Simulation summary

Crystal; Space group; System; Method; Result
D019 WIr3; -; (10-11) face, top layer WIr, then 2 Ir; r²SCAN; surface energy 3.35 J/m²
BaSrFe4O8; P-31m; (10-10) surface, ending in Fe2O3 over Fe2O3, from the bulk band edges; r2SCAN+U; ionization potential 7.37 eV